{"formula": "monoclinic ZnCm2TiO6", "sg": "P21/c", "xc": "HSE06", "calculated least direct gap [eV]": 4.63, "calculated band gap with spin-orbit coupling [eV]": 4.11}
{"formula": "cubic InAl3As4", "sg": "P-43m", "xc": "GW (G0W0@r2SCAN)", "calculated least direct gap [eV]": 2.45, "quasiparticle weight at valence top": 0.78, "quasiparticle weight at conduction bottom": 0.80, "calculated band gap with spin-orbit coupling [eV]": 2.35, "calculated least direct gap with spin-orbit coupling [eV]": 2.35}